Simulation summary

| compound | system | functional | remark | result |
|---|---|---|---|---|
| clean (110) surface of GaP | reaction PH2C(CH3)3(g) → PHC(CH3)3* + H* (dissociative adsorption; PHC(CH3)3 goes to the Ga atom and H to the P atom) at two bonded surface atoms (bare Ga and bare P), 1.25 nm² surface cell | r2SCAN+rVV10 | its k-points omit Γ, so the gap may be too wide | highest occupied level of the slab (before the step, relative to vacuum) -5.79 eV; lowest unoccupied level of the slab (before the step, relative to vacuum) -3.92 eV |
| (101)-oriented α-cristobalite SiO₂ with 4.9 single surface silanol groups per square nanometer | etch step (*O)SiCl3 + HCl(g) + H2O(g) → *OH + H2O(g) + SiCl4(g) (HCl breaking the last Si-O back bond, with H2O as the proton's relay; once the site has reacted with 2 HCl), 1.63 nm² supercell | r2SCAN+rVV10 | - | highest occupied level of the slab (before the step, relative to vacuum) -8.18 eV; lowest unoccupied level of the slab (before the step, relative to vacuum) -1.56 eV; highest occupied level of the slab (after the step, with any gaseous product gone, relative to vacuum) -7.94 eV; lowest unoccupied level of the slab (after the step, with any gaseous product gone, relative to vacuum) -1.46 eV |
| 1L MoS₂ with a top-layer S vacancy concentration of 1/16 | etch step XeF2(g) → F (held as an anion, near the surface but with no covalent bond to it) + F (on 3 Mo) + Xe (near the surface, with no covalent bond to it) (XeF2 breaking its Xe-F bond), 1.40 nm² supercell | r2SCAN+rVV10 | its k-points omit Γ, so the gap may be too wide | highest occupied level of the slab (before the step, relative to vacuum) -6.06 eV; lowest unoccupied level of the slab (before the step, relative to vacuum) -4.84 eV |
| (1̄11) surface of monoclinic HfO₂, hydroxylated with 2.3 terminal and 2.3 bridging OH per nm² | reaction OH* + MeOH → OMe* + H2O (surface group's replacement), 1.31 nm² surface cell | r2SCAN+rVV10 | - | highest occupied level of the slab (before the step, relative to vacuum) -7.02 eV; lowest unoccupied level of the slab (before the step, relative to vacuum) -2.18 eV; highest occupied level of the slab (after the step, with any gaseous product gone, relative to vacuum) -6.31 eV; lowest unoccupied level of the slab (after the step, with any gaseous product gone, relative to vacuum) -1.92 eV |
| NH₂/NH-terminated β-Si₃N₄(0001) (6.0 and 6.0 nm⁻², respectively) | reaction N-H* + Si3H8 → N-SiH2(SiH3)* + SiH4 (first ligand exchange), 1.50 nm² surface cell | r2SCAN+rVV10 | - | highest occupied level of the slab (before the step, relative to vacuum) -4.24 eV; lowest unoccupied level of the slab (before the step, relative to vacuum) -0.54 eV; highest occupied level of the slab (after the step, with any gaseous product gone, relative to vacuum) -4.64 eV; lowest unoccupied level of the slab (after the step, with any gaseous product gone, relative to vacuum) -0.73 eV |
| Ge(110), with one H on each top Ge atom | etch step (*Ge)(*GeH)2Ge(OH) + H2O(g) → (*GeH)2Ge(OH)2 + *GeH (H2O breaking the Ge-Ge back bond), 1.36 nm² cell | r2SCAN+rVV10 | its k-points omit Γ, so the gap may be too wide | highest occupied level of the slab (before the step, relative to vacuum) -5.12 eV; lowest unoccupied level of the slab (before the step, relative to vacuum) -3.00 eV |
| 2×1-reconstructed Si(100) surface with each dimer atom capped by a single hydrogen atom | reaction Si-H* + SiH2(NEt2)2 → Si-NEt2* + SiH3(NEt2) (ligand's swap with surface hydrogen), 1.18 nm² surface cell | r2SCAN+rVV10 | its k-points omit Γ, so the gap may be too wide | highest occupied level of the slab (before the step, relative to vacuum) -5.26 eV; lowest unoccupied level of the slab (before the step, relative to vacuum) -3.56 eV; highest occupied level of the slab (after the step, with any gaseous product gone, relative to vacuum) -4.83 eV; lowest unoccupied level of the slab (after the step, with any gaseous product gone, relative to vacuum) -3.22 eV |
| (100)-oriented Si₀.₅Ge₀.₅ with a 2×1 surface whose dimer atoms each carry one H | etch step (*Ge)(*Si)(*SiH)GeH + H2O2(g) → (*Si)(*SiH)GeH(OH) + *Ge(OH) (H2O2 breaking the Ge-Ge back bond), Ge bound before reaction to one H (1.54 Å), two Si (2.40 and 2.46 Å) and another Ge (2.44 Å), of which the 2.44 Å bond breaks, 1.22 nm² in-plane cell | r2SCAN+rVV10 | its k-points omit Γ, so the gap may be too wide; one random arrangement of the alloy | highest occupied level of the slab (before the step, relative to vacuum) -5.06 eV; lowest unoccupied level of the slab (before the step, relative to vacuum) -3.38 eV; highest occupied level of the slab (after the step, with any gaseous product gone, relative to vacuum) -4.85 eV; lowest unoccupied level of the slab (after the step, with any gaseous product gone, relative to vacuum) -3.06 eV |